Calculations on CdGa2SnAs4 (I-42m) with r2SCAN+rVV10 yield a lattice thermal conductivity along a at 300 K by the Boltzmann equation in r2SCAN of 12.26 W/(m K), a lattice thermal conductivity along b at 300 K by the Boltzmann equation in r2SCAN of 12.26 W/(m K), a lattice thermal conductivity along c at 300 K by the Boltzmann equation in r2SCAN of 10.79 W/(m K), a free path beyond which half of the heat is carried at 300 K by the Boltzmann equation in r2SCAN of 201.0 nm, a mean lattice thermal conductivity with one isotope of each element at 300 K by the Boltzmann equation in r2SCAN of 11.99 W/(m K) and a share of the heat-carrying phonons' scattering that is by four-phonon collisions at 300 K by the Boltzmann equation in r2SCAN of 11.9 %.